ScRuPtSn (I-4m2), neutral Pt-on-Sn antisite, 32-atom cell by rev-vdW-DF2 → density of states within about 0.4 eV of the Fermi level 0.415 states/eV per atom
tetragonal SrScPt$_{2}$Zn (I$\bar{4}$m2, No. 119), neutral O$_\text{i}$, 25-atom supercell by HSEsol → density of states within about 0.4 eV of the Fermi level 0.382 states/eV per atom
hexagonal Ti$_{5}$Sn$_{3}$O (P6$_{3}$/mcm, No. 193), neutral Sn$_\text{Ti}$ (8-fold site), 36-atom supercell by r²SCAN → density of states within about 0.4 eV of the Fermi level 0.656 states/eV per atom
tetragonal Nb$_{7}$Mo (P4/mmm, No. 123), neutral Mo$_\text{Nb}$ (site 1 of 4), 32-atom supercell by HSEsol → density of states within about 0.4 eV of the Fermi level 1.049 states/eV per atom
orthorhombic ordered SrPdSi$_{0.5}$Ge$_{2.5}$ (Amm2, No. 38) by MS-PBEl → density of states within about 0.4 eV of the Fermi level 0.340 states/eV per atom
orthorhombic Hf$_{5}$Ga$_{2}$Sb (Fmmm, No. 69), neutral Va$_\text{Ga}$, 32-atom supercell by N12 → density of states within about 0.4 eV of the Fermi level 1.002 states/eV per atom
IrNi7 (Fm-3m), Ru substituting for Ir, 1 in 4 by GGA-PBEsol → density of states within about 0.4 eV of the Fermi level 1.587 states/eV per atom, spin polarisation near the Fermi level -40.33 %, largest spin moment on one atom 0.824 μB
La2Ag3CuAl4 (P-4m2), Ga substituting for Al (site 2 of 3), 25% Ga by rSCAN → density of states within about 0.4 eV of the Fermi level 0.577 states/eV per atom
monoclinic Sr$_{3}$Al$_{2}$Si$_{2}$ (C2/m, No. 12), Cd$_\text{Al}$, 1 of 10 replaced by r2SCAN+SOC → density of states within about 0.4 eV of the Fermi level 0.290 states/eV per atom
orthorhombic Ag$_{2}$Cu$_{3}$Al$_{8}$ (Cmmm, No. 65), neutral Va$_\text{Al}$ (10-fold site), 26-atom supercell by rMS-RPBEl → density of states within about 0.4 eV of the Fermi level 0.269 states/eV per atom
monoclinic Ag$_{5}$SnSe$_{6}$ (C2/m, No. 12), neutral Va$_\text{Ag}$ (site 1 of 3), 36-atom supercell by GGA-PBEsol → density of states within about 0.4 eV of the Fermi level 0.422 states/eV per atom
tetragonal TiIrAl$_{5}$ (P4/mmm, No. 123), Ag$_\text{Ir}$, 1 of 4 replaced by HISS → density of states within about 0.4 eV of the Fermi level 0.321 states/eV per atom
Cd4SnSe5 (C2/m), neutral Cd vacancy (site 1 of 2), 30-atom cell by HSE → density of states within about 0.4 eV of the Fermi level 0.149 states/eV per atom
hexagonal Y$_{3}$Rh$_{2}$AgIn$_{3}$ (P$\bar{6}$2m, No. 189), Pb$_\text{In}$, Pb doping level: 16.7% by LDA → density of states within about 0.4 eV of the Fermi level 0.587 states/eV per atom
tetragonal IrO$_{2}$ (P4$_{2}$/mnm, No. 136), Ru$_\text{Ir}$, 1 of 8 replaced by WC → density of states within about 0.4 eV of the Fermi level 0.473 states/eV per atom
PuAs (Fm-3m) by LDA → density of states within about 0.4 eV of the Fermi level 3.158 states/eV per atom, spin polarisation near the Fermi level 95.83 %, largest spin moment on one atom 4.597 μB; vs experiment: ordered moment 0.58 μB (for Pu)
h-W$_{2}$N$_{3}$, P$_\text{N}$ (3-fold site), 1 of 24 replaced by LDA → density of states within about 0.4 eV of the Fermi level 0.374 states/eV per atom
rhombohedral WPt$_{5}$ (R32, No. 155), neutral Va$_\text{Pt}$ (next to 9 Pt and 3 W), 24-atom supercell by r²SCAN → density of states within about 0.4 eV of the Fermi level 0.802 states/eV per atom
tetragonal ordered Hf$_{0.75}$Zr$_{0.25}$Fe (P4/mmm, No. 123), Co$_\text{Fe}$ (next to 4 Hf and 4 Zr), 1 of 16 replaced by r²SCAN (remark: doubtful) → density of states within about 0.4 eV of the Fermi level 0.479 states/eV per atom, spin polarisation near the Fermi level 4.11 %, net spin moment of the cell 1.925 μB, largest spin moment on one atom 1.239 μB
tetragonal PdZnIn$_{4}$ (P4/mmm, No. 123), Tl$_\text{In}$, 1 of 16 replaced by SCAN+rVV10 → density of states within about 0.4 eV of the Fermi level 0.318 states/eV per atom
rhombohedral Y$_{2}$Rh$_{3}$Si (R$\bar{3}$m, No. 166), neutral Y$_\text{Rh}$, 24-atom supercell by r²SCAN → density of states within about 0.4 eV of the Fermi level 0.507 states/eV per atom
hexagonal Pd$_{6}$Cu$_{2}$Ge (P$\bar{6}$2m, No. 189), neutral Va$_\text{Pd}$ (12-fold site), 27-atom supercell by r²SCAN → density of states within about 0.4 eV of the Fermi level 0.559 states/eV per atom
cubic PdCu$_{4}$In (F$\bar{4}$3m, No. 216), Ga$_\text{In}$, 1 of 4 replaced by r2SCAN+SOC → density of states within about 0.4 eV of the Fermi level 0.352 states/eV per atom
orthorhombic MgIrO$_{4}$ (Pnc2, No. 30) by r2SCAN+rVV10 → density of states within about 0.4 eV of the Fermi level 0.657 states/eV per atom
rhombohedral Pd$_{3}$Tl$_{2}$Se$_{2}$ (R$\bar{3}$m, No. 166) by rev-vdW-DF2 → density of states within about 0.4 eV of the Fermi level 0.540 states/eV per atom
monoclinic V$_{5}$S$_{8}$ (C2/m, No. 12), Mo$_\text{V}$ (site 2 of 3), 1 of 10 replaced by r2SCAN+D3(BJ) (remark: doubtful) → density of states within about 0.4 eV of the Fermi level 0.354 states/eV per atom, spin polarisation near the Fermi level 62.76 %, largest spin moment on one atom 1.857 μB
orthorhombic W$_{2}$MoVTe$_{8}$ (Pmm2, No. 25), Nb$_\text{W}$ (site 1 of 2), 1 of 4 replaced by LDA → density of states within about 0.4 eV of the Fermi level 0.465 states/eV per atom, spin polarisation near the Fermi level -5.21 %, net spin moment of the cell 1.797 μB, largest spin moment on one atom 0.752 μB
Ca6FeN5 (P63/mcm), neutral F interstitial, 24-atom cell by r2SCAN+rVV10 (remark: doubtful: the average over energy may be far from the value at the Fermi level itself, and can even change the other way) → density of states within about 0.4 eV of the Fermi level 0.130 states/eV per atom, spin polarisation near the Fermi level 83.18 %
tetragonal Mn$_{2}$CoGe (P4/mmm, No. 123), In$_\text{Ge}$, 1 of 8 replaced by SOGGA → density of states within about 0.4 eV of the Fermi level 0.952 states/eV per atom, spin polarisation near the Fermi level -5.78 %, net spin moment of the cell 42.2 μB, largest spin moment on one atom 2.325 μB
orthorhombic NbRuRhPt (Pmmm, No. 47) by GGA-PBEsol → density of states within about 0.4 eV of the Fermi level 0.611 states/eV per atom
triclinic Ta$_{2}$Mo$_{13}$ (P$\bar{1}$, No. 2) by GAM → density of states within about 0.4 eV of the Fermi level 0.527 states/eV per atom
monoclinic Cu$_{11}$Ga$_{3}$ (Pm, No. 6), neutral Va$_\text{Ga}$ (site 2 of 2), 28-atom supercell by HSE → density of states within about 0.4 eV of the Fermi level 0.235 states/eV per atom